Simulation summary

formula; symmetry; system; functional; remark; result
gaseous TeMe(OtBu); -; name: (tert-butoxo)(methyl)tellurium; ωB97M-V//ωB97X-D3(BJ); not checked against measurements; "ionisation energy (vertical) 7.79 eV; AIE 7.47 eV; adiabatic electron affinity 0.54 eV; vertical detachment energy of the anion 1.71 eV"
Al substituting for Si at the coincidence NiSi2–α-quartz interface (Si-terminated NiSi2(111), O-terminated SiO2(0001)); -; energetically preferred site, 0.88 nm² of interface per solute atom, 7:4 surface cells matched at 19.1°, mismatch strain of 2.4% and 2.4% taken up by SiO2; r2SCAN meta-GGA; "an idealized interface, with no sites tried inside the SiO2; the partner has distorted"; "shortest Al-O distance from the solute 1.71 Å; atoms-in-molecules (AIM) charge of the Al solute atom 2.39 e; Hirshfeld magnetic moment on the Al solute atom 0.00 μB; V_Voronoi of the Al solute 13.8 Å³"
aqueous [Ba(NH3)(OH)(H2O)6]⁺; -; distorted dodecahedral, singlet; B3LYP-D4/C-PCM with no outer waters; -; "O–H bond length of the H with the most positive partial charge 0.970 Å; zero-point vibrational energy (ZPVE) 482.6 kJ mol⁻¹; CN_Ba 8"
hydroxylated monoclinic HfO2(-111), with 2.3 terminal OH and 2.3 bridging OH per nm²; -; band of the O-H stretch of hydrogen-bonded OH bonded to two Hf (3 modes per cell) at the reacting site before the step O-H* + TaCl5 → O-TaCl4* + HCl, 1.3 nm² cell; r2SCAN+rVV10; such values missed their lab check in r2SCAN+rVV10; "ω_harm (intensity-weighted mean) 3109 cm-1; harmonic wavenumber after deuteration (H → D) 2268 cm-1"
α-quartz SiO2; P3221; N on O's site next to S on O's site, in its lowest form at each charge; HSE06 hybrid DFT; not checked against measurements; "relaxation volume (charge state -1, electron reservoir at the VBM) 24.3 Å³; defect relaxation volume in charge state -1 at EF = E_CBM 7.5 Å³; formation energy shift per percent of tensile biaxial (001) strain, q = -1, at EF = EV -102 meV/%; lowest slope of formation energy vs. tensile strain among defect orientations, uniaxial stress along [100], charge -1, Fermi level at the valence band maximum -69 meV/%; upper limit over orientations of the formation energy vs. tensile strain slope, uniaxial stress along [100], charge -1, Fermi energy at the valence band edge -31 meV/%"
gaseous Mg(OH)(acac); -; name: (acetylacetonato)(hydroxo)magnesium; G0W0@ωB97X-D3(BJ)//ωB97X-D3(BJ); not checked against measurements; "binding energy of occupied level 8, counted from the highest, with levels of like energy grouped 14.3 eV; binding energy of occupied level 9, counted from the highest, with levels of like energy grouped 14.6 eV; binding energy of occupied level 10, counted from the highest, with levels of like energy grouped 14.9 eV; binding energy of occupied level 11, counted from the highest, with levels of like energy grouped 15.2 eV; binding energy of occupied level 12, counted from the highest, with levels of like energy grouped 15.3 eV; binding energy of occupied level 13, counted from the highest, with levels of like energy grouped 15.6 eV"
alpha-As2Te3; C2/m; Ni dopant on an As site, at the 4i position with 6 Te nearest neighbours at 2.88 Å on average; r2SCAN+rVV10; -; "unpaired-spin count for q = +1 0.0; unpaired-spin count for q = 0 1; on-site magnetic moment of Ni in the 0 charge state, integrated over the PAW sphere 0.60 μB"
gaseous TeH(hmds); -; name: (bis(trimethylsilyl)amido)hydridotellurium; PBE0-D3(BJ)//ωB97X-D3(BJ); not checked against measurements; "ionisation energy (vertical) 7.90 eV; AIE 7.10 eV; adiabatic electron affinity 1.02 eV; vertical detachment energy of the anion 2.38 eV"
bare Cu(111) surface; -; "C atom (bonded to 3 H and N; one of 6 alike) of intact adsorbed Sb(NMe2)3, adsorption density 1.14 nm⁻²"; RPBE ΔSCF on r2SCAN+rVV10 geometries; its lab check passed, but had no case like this; C 1s binding energy (referenced to the Fermi level, calibrated to one measured line) 284.96 eV
Al3 Sc1; Pm-3m; Sb randomly substituted for Al, Al-site fraction 16%, overall site fraction 12.0/100; DFT (PBEsol); -; "d_min(Sb–Sb) 2.92 Å; minimum Sb–Sc nearest-neighbor distance 2.83 Å; minimum Sb–Al nearest-neighbor distance 2.81 Å; d_min(Sc–Sc) 3.98 Å; minimum Sc–Al nearest-neighbor distance 2.81 Å; d_min(Al–Al) 2.72 Å"
Zn atom on the Ga site of a Ga dangling bond backed by three N, near the interface of SiO2 on the polar faces of GaN; -; SiO2/GaN interface 1, gallium-polar (0001) orientation of the GaN, 0.6 Å into the GaN; HISS; "one site in one model; shallow levels aren't counted"; charge state stable throughout the band gap of GaN 0.00 e
hydroxylated rutile SnO2(110), with 4.7 terminal OH and 4.7 bridging OH per nm²; -; etch step *Sn + *OH + HCl(g) + H2O(g) → *Sn-Cl + H2O(g) + H2O(g) (HCl turning OH into H2O, with H2O as the proton's relay), supercell cross-section 1.29 nm²; r2SCAN+rVV10; sensitive to the slab's thickness; Δμ⊥ per cell (outward positive, post-step minus pre-step surface, any gas product gone) -0.15 e Å
Si2 Ti1; Fddd; Cl on Si's site near Si on Ti's site, axes labelled so that c > b > a; r2SCAN + defect scattering theory; not checked against measurements; "orientationally averaged specific residual resistivity (dilute limit) 35.5 μΩ cm per at.%; Δρ0,a/c in the dilute limit 34.5 μΩ cm per at.%; b-axis residual resistivity per atomic percent in the dilute limit 34.1 μΩ cm per at.%; c-axis residual resistivity per atomic percent in the dilute limit 38.0 μΩ cm per at.%"
gas-phase reaction Hf(CH3O)4 + PH3 → Hf(CH3O)3(PH2) + CH3OH; -; -; r2SCAN-D4//ωB97X-D3(BJ); the same calculation in ωB97M-V missed its lab check on transition metals' reaction enthalpies; ΔHr(T = 298 K) 108.3 kJ mol⁻¹
gaseous MoCp2(OH)2; -; name: bis(cyclopentadienyl)dihydroxomolybdenum; binary-encounter-Bethe (BEB) theory on G0W0 levels//ωB97X-D3(BJ); not checked against measurements; "total ionisation cross section σ_ion for 8 eV electrons 0.402 Å²; total ionisation cross section σ_ion for 10 eV electrons 1.58 Å²; total ionisation cross section σ_ion for 12 eV electrons 3.57 Å²; total ionisation cross section σ_ion for 15 eV electrons 7.45 Å²; total ionisation cross section σ_ion for 20 eV electrons 14.8 Å²; total ionisation cross section σ_ion for 30 eV electrons 25.2 Å²"
bare Pd(111) surface; -; "O atom (in CO; bonded to C) of reacted Mo(CO)6 (split into C5MoO5 (on Pd) and CO (on Pd)), adsorption density 0.95 nm⁻²"; PBEsol ΔSCF on r2SCAN+rVV10 geometries; "not checked against measurements; other products may be lower"; O 1s XPS chemical shift (work function of the adsorbate-free surface added) from O bound to C in gas-phase molybdenum hexacarbonyl -3.56 eV
θ-Al2O3; -; Mg dopant on an Al site neighboring a N dopant on an O site, charge +1, at a 3-fold site of O, C1 symmetry, local vibrational mode: the only one, mainly a stretch of O-N; RPBE at r2SCAN's lattice; its lab check passed, but had no case like this; harmonic vibrational frequency 999 cm-1
o-Hf0.5Zr0.5O2(100)/a-Al2O3 heterostructure; -; "Al atom (bonded to 5 O at 1.79 to 1.86 Å; 2.4 Å from the defect's centre; 0.8 Å into the amorphous Al2O3 from the interface) at an O vacancy (charge +2; at the interface) in a stack"; r2SCAN ΔSCF on HSE06 geometries; "atoms' shifts narrowly missed their lab check; one small model of the interface; the alloy is an ordered stand-in; the frozen core made Al's shifts 12% off in test molecules"; Al 2p core-level shift with respect to the mean binding energy in the interior of a-Al2O3 without the defect 0.03 eV
SiH3Cl adsorbate on Si-terminated TaSi2(10-12) bearing 15.7 F atoms nm⁻²; -; cell cross-section 1.53 nm^2; rev-vdW-DF2; "the surface itself rearranges; the layer rearranges into a lower form than its reference; an adsorbed state may be short-lived; it may split as it lands; the layer has a lower arrangement that the search missed; the search may have missed a lower arrangement of the layer; may include a further rebuilding of the surface"; "net Bader charge of the adsorbate 0.04 e; ΔΦ_ads -0.25 eV; highest adsorbate normal-mode frequency (harmonic approximation) 2209 cm-1"
diffusion of the N vacancy along the Σ3 (112)[1-10] symmetric tilt grain boundary in rock-salt TiN; -; -; DFT (PBEsol); not checked against measurements; defect segregation energy, E_seg, from the TiN bulk to the boundary (negative for attraction) -0.44 eV
the reactant complex of the gas-phase abstraction ScCp2Cl + GeH3 → ScCp2 + GeH3Cl; -; doublet; ωB97X-D3(BJ); -; "Sc-Cl bond length (bond that breaks during the reaction) 2.43 Å; MBO of the Sc–Cl bond that breaks in the reaction 0.85; Ge-Cl internuclear distance for the bond formed in going from reactants to products 2.86 Å; Mayer bond order of the Ge–Cl bond formed in the reaction 0.20"
Hf(OH)3–OHf(OH)3 + H2O (aqueous Hf–O cleavage, HfO2 cluster model); -; 1 extra explicit H2O, pure water, hydrolysis; LC-ωPBE-D3(BJ)/SMD//B3LYP-D4; "this method missed its lab check; includes the metal's uptake of water; the metal may hold too few waters; forms with a further bridge, which can be much lower, were left out"; "G_rel of the reactant complex (RC) at 25 °C, with the infinitely separated reactants set to zero -34.2 kJ mol⁻¹; relative Gibbs free energy of the Hf–O cleavage TS at 25 °C (separated reactants = 0) 11.8 kJ mol⁻¹; free energy of the product complex with respect to the isolated reactants at 25 °C 8.7 kJ mol⁻¹"
gas-phase formation of NiHCl and SiCl(CH3)3 from NiCl2 and SiH(CH3)3 via ligand exchange; -; -; PW6B95-D3(BJ)//ωB97X-D3(BJ); not checked against measurements; ΔHr(T = 298 K) 35.1 kJ mol⁻¹
HfO2 in the polar orthorhombic Pca2_1 structure with N substituted on 3.12% and H on 3.12% of the anion sites; -; supercell of Hf32O60N2H2, σij = 0 for all components; DFT-LDA; not checked against measurements; "unit-cell dimension a 5.176 Å; b-axis lattice constant 4.980 Å; c-axis lattice constant 5.010 Å"